Computed values

[GFN1-xTB (tight binding)] BeCu2Cl4 [I-42m, tetragonal], at a pressure of 4 GPa: V/N = 19 Å^3/atom
[r2SCAN] HfGeO4 [Cmmm, orthorhombic], +3% isotropic strain within the (001) plane: frequency of the lowest Γ-point optical mode (negative values denote imaginary frequencies) = 151.1 cm-1
[PET-OMAD-S (machine-learned potential)] K2SeS [P6_3mc, hexagonal]: bulk modulus = 17 GPa
[PBEsol] ZnNi2V2O8 [Cmce]: total magnetic moment per atom = 0.3 μ_B/atom